DFT results

[r2SCAN] PtAuSb (C2/m): states at Fermi level with spin-orbit coupling = 0.33 per eV per atom
[r2SCAN] Cu3Au4Zn2 (C2/m): states at Fermi level with spin-orbit coupling = 0.25 per eV per atom
[r2SCAN] PdAu2Sn4 (C2/m): states at Fermi level with spin-orbit coupling = 0.33 per eV per atom
[r2SCAN] ordered Ta0.5Nb0.5Mo3 (P4/mmm): states at Fermi level with spin-orbit coupling = 0.53 per eV per atom
[r2SCAN] ScPd2Au2 (C2/m): states at Fermi level with spin-orbit coupling = 0.47 per eV per atom
[r2SCAN] LiCu2Sn (P63/mmc): states at Fermi level with spin-orbit coupling = 0.21 per eV per atom
[r2SCAN+rVV10] CaYIn2Te4 (P2/m): states at Fermi level with spin-orbit coupling = 0.45 per eV per atom
[r2SCAN+rVV10] ZrBi2 (I4/mcm): states at Fermi level with spin-orbit coupling = 0.34 per eV per atom